GAM run on Ru2InPb3 (Fmmm) (remark: doubtful: the cell and its end members may not have kept one structure) finished: energy of mixing from RuIn2 and RuPb2 in the P4/mmm structure = 15.87 meV/atom
PET-OMAD-S (machine-learned potential) run on RuInPb (Imma) (remark: doubtful: the cell and its end members may not have kept one structure) finished: energy of mixing from RuIn2 and RuPb2 in the P4/mmm structure = 19.70 meV/atom